Calculated properties

| Formula | Symmetry | Case | Method | Volume [Å^3/atom] |
|---|---|---|---|---|
| VNbO4 | Cmmm | - | PBE | 11.2 |
| defect chalcopyrite HgGa$_2$Se$_4$ | - | +1.5% axial strain in the [001] direction | CHGNet 0.3.0+D3(BJ) (machine-learned potential) | 25.5 |
| Co1 Ge6 Ni1 Ru1 | C2/m, no. 12 | - | PBE | 16.2 |
| Ca2 O5 Sn2 Te1 | I422, no. 97 | at 2 GPa | r2SCAN | 15.4 |